Simulation summary

LDA run on tetragonal Sc₃Zr (P4/mmm) finished: volume = 22.1 Å³/atom
PET-MAD-S 1.6 (machine-learned potential) run on orthorhombic AlAsBiIn (P222₁) finished: volume = 30.0 Å³/atom
HISS run on orthorhombic Ge₂N₂O (Cmc2₁), under uniaxial strain of +2% in the [010] direction finished: theoretical lowest direct band-gap energy E_dir = 5.462 eV
MS1 run on TiRuAl4 (Cmmm) finished: volume = 18.4 Å³/atom
GFN1-xTB (tight binding) run on tetragonal As₃Ga₆P₂Sb (P4̄m2), (001) in-plane biaxial strain of +1% (remark: without LO-TO splitting) finished: highest-frequency Γ mode without LO–TO splitting = 313 cm-1
HSE06+D3(BJ) run on monoclinic SSe₃Ti₂ (Pm), under uniaxial strain of +1.5% in the [100] direction finished: volume = 19.9 Å³/atom
HSE06 run on orthorhombic BeHgS₃Zn (Imm2) finished: theoretical E_gap = 2.34 eV
PBEsol+DMFT run on hexagonal MoN₄W₃ (P6̄m2) finished: largest paramagnetic-state d-shell local moment at long times = 0.131 μB, largest unscreened (instantaneous) d-shell local moment = 1.712 μB, quasiparticle mass renormalization = 1.041